Ca3Pt3Zn (Cmcm)
functional: r2SCAN
V/N: 21.7 Å³ per atom

monoclinic MnFe3Ga2 (C2/c, monoclinic)
functional: r2SCAN
net spin moment: 1.66 μB per atom

BaAg2Ga6 (Immm)
functional: r2SCAN
Ba 5p orbital occupancy per atom: 5.9
barycentre of the filled part of the Ba 5p band referenced to the Fermi energy: -13.84 eV
Ag 4d orbital occupancy per atom: 9.8
barycentre of the filled part of the Ag 4d band referenced to the Fermi energy: -5.20 eV
Ga 4s orbital occupancy per atom: 1.2
barycentre of the filled part of the Ga 4s band referenced to the Fermi energy: -6.54 eV

GdHS (P63/mmc)
functional: r2SCAN
net spin moment: 0.00 μB per atom

trigonal CsLiRuF6 (P312, trigonal)
functional: r2SCAN shifted to the HSE06 gap
refractive index at 589 nm (E ⊥ c): 1.54
index of refraction for c-polarized light (589 nm): 1.53

trigonal Ba3SrRe2N6 (P-3m1, trigonal)
functional: r2SCAN
electron density-of-states effective mass: 6.6 m0
conduction-band effective DOS at 300 K: 4.2e+20 cm⁻³
gap to the next-higher conduction band: 0.00 eV
mh*: 1.8 m0
effective hole mass for density of states calculations: 2.0 m0
VB effective density of states at 300 K: 7.1e+19 cm⁻³

Cs2Ca(CO3)2 (R-3m)
functional: r2SCAN
nearest-neighbour C–O distance: 1.29 Å
nearest-neighbour Ca–O distance: 2.35 Å
nearest-neighbour Cs–O distance: 3.02 Å

tetragonal Ru2Ir3Zn (P4/mmm, tetragonal)
functional: r2SCAN
Fermi-level DOS including spin-orbit effects: 0.64 per eV per atom
E_coh with spin-orbit coupling: 5.57 eV per atom